DFT-PBEsol run on ordered Hf0.5Ti0.5O2 (I41/a) (remark: doubtful: the cell and its end members may not have kept one structure) finished: excess enthalpy over a mechanical mixture of P42/nmc HfO2 and P42/nmc TiO2 = -59.24 meV/atom